{"formula": "Ti2MoC2Si", "sg": "P3m1", "xc": "GAM", "density of states within about 0.4 eV of the Fermi level [states/eV per atom]": 0.413}
{"formula": "RaI3Br", "sg": "P1", "xc": "SCAN+rVV10", "remark": "doubtful: it includes the strain energy of another functional's geometry", "formation energy [eV/atom]": -1.56}
{"formula": "SmOBr", "sg": "P4/nmm", "case": "(100) face, thickness t = 3.9 Å", "xc": "DFT (PBEsol)", "density of states within about 0.2 eV of the Fermi level [states/eV per atom]": 2.246, "spin polarisation near the Fermi level [%]": 100, "largest spin moment on one atom [μB]": 4.970}
{"formula": "SrMg2Bi2", "sg": "C2/m", "case": "(110) face, thickness t = 9.0 Å", "xc": "WC", "calculated smallest direct gap [eV]": 0.776}